{"compound": "Cd2Mg2STeSe2", "space_group": "#38", "method": "HSE06", "remark": "doubtful: it includes the strain energy of another functional's geometry", "ΔE_mix vs. Amm2 Cd2Mg2SSe3 and Amm2 Cd2Mg2STe3 [meV/atom]": 15.17}